compound  space group  system  theory  remark  result  observed
trigonal CaInVF$_6$  P312, #149  -  PBEsol  doubtful  unit cell dimension c 5.609 angstrom  -
rhombohedral lithium indium telluride  R$\bar{3}$m, #166  -  r²SCAN  doubtful  unit cell dimension c 21.21 angstrom  -
famatinite Cu3SbS4  I-42m  -1% uniaxial strain along [100]  r²SCAN  -  unit cell dimension c 10.78 angstrom; volumetric mass density 4.734 g/cm^3; average nearest-neighbour interatomic distance 2.305 angstrom; minimum first-shell distance around Cu 2.285 angstrom; maximum distance from Cu to its first-shell neighbors 2.295 angstrom; average transverse strain 0.386 %  unstrained Cu3SbS4 (famatinite, I-42m): a = 5.384, c = 10.77 Å (299 K, X-ray diffraction), density 4.687 g/cm³ (298 K, mineral, pycnometric)
tetragonal ZrSn$_2$GeO$_8$  I$\bar{4}$, #82  -  HSE06  doubtful: two programs disagree under PBEsol  unit cell dimension c 10.51 angstrom  -